DFT results

When the gas-phase dissociative ionization e⁻ + ReOF3 → ReF3 + O⁺ + 2 e⁻ is calculated with r2SCAN-D4//ωB97X-D3(BJ) (remark: not checked against measurements), the thermodynamic energy threshold E_thr at 0 K is 20.22 eV. When the reaction ReO3(NH2)(g) + e⁻ → ReO2(NH2)(g) + O⁻(g) is calculated with PBE0-D3(BJ)//ωB97X-D3(BJ) (remark: not checked against measurements), the thermodynamic energy threshold E_thr at 0 K is 4.47 eV.